Relaxed structures from a DFT study of the aqueous cleavage of the Zn-O bond of Zn(OH)(H2O)2-OZn(OH)(H2O)2 (a cluster model of an oxide of In, Ga, Zn or Sn, such as IGZO or ITO) by HF2⁻; 3 further explicit waters

They can include metastable forms and fragments. Learned potentials proposed many of the starting structures.

An intermediate (2 F, 17 H, 10 O and 2 Zn atoms, charge -1, singlet), relaxed in B3LYP-D4 in a continuum of water:
31
pbc="F F F"
O -1.795 -0.195 -3.017
Zn 1.001 0.817 -0.944
O -0.796 1.694 -1.363
O 2.102 0.764 -2.512
O 0.459 -0.909 -0.116
Zn -1.449 -0.993 0.49
O 0.026 -0.825 3.779
O -1.982 0.878 0.782
O 1.616 1.935 0.651
F -2.432 -1.806 -0.98
F -1.573 -2.046 2.119
O 2.187 -1.23 2.004
O -0.175 1.676 2.53
O 0.697 -0.94 -3.971
H -0.94 -0.519 -3.391
H -0.159 -1.049 4.702
H -1.211 1.101 -2.052
H 2.984 0.421 -2.31
H 0.974 1.831 1.433
H -0.628 -1.338 3.228
H 0.814 -0.718 -4.906
H -1.357 1.513 -0.535
H -0.936 1.432 1.922
H -2.041 -0.845 -2.312
H -2.93 0.997 0.933
H 1.596 -1.126 1.218
H 1.571 -1.12 2.756
H 2.489 1.673 0.984
H 0.64 -1.639 -0.727
H -0.044 0.864 3.069
H 1.287 -0.298 -3.467

The products' complex (2 F, 17 H, 10 O and 2 Zn atoms, charge -1, singlet), relaxed in B3LYP-D4 in a continuum of water:
31
pbc="F F F"
O -0.851 -1.053 2.305
Zn 0.815 -1.173 1.121
O -1.936 1.988 -0.354
O 1.32 0.73 0.738
O 0.39 -2.167 -0.487
Zn -0.993 1.119 -1.857
O 2.37 -1.16 -2.02
O -0.434 2.514 1.728
O 0.964 1.158 -1.767
F 2.296 -1.882 2.127
F -1.71 1.632 -3.566
O -1.536 -0.859 -1.566
O 4.156 -1.48 0.17
O -2.842 -0.139 0.84
H -1.643 -0.684 1.805
H -0.74 -0.49 3.087
H -2.563 2.664 -0.648
H 1.234 0.945 -0.26
H 0.713 1.377 1.191
H 1.953 -0.261 -2.024
H -1.059 2.376 0.948
H -0.917 2.184 2.501
H 1.325 1.997 -2.087
H -2.204 -0.847 -0.849
H 3.539 -1.648 0.917
H -0.775 -1.424 -1.178
H 0.21 -3.103 -0.319
H 3.568 -1.325 -0.604
H 1.684 -1.691 -1.541
H -3.732 -0.06 1.213
H -2.605 0.76 0.436
